Within DFT-r2SCAN, Pb substituting for Al (Pb_Al) (site 1 of 2) in Al4GaN2P3 [No. 119] (substitution level 1/20) is found to have a total magnetization of the cell of 0.926 μB and a largest on-site spin moment of 0.156 μB.

Co2Mo4NbTi5 [No. 139] was studied in SevenNet-0 (machine-learned potential), where its cell volume per atom equals 15.2 Å³/atom.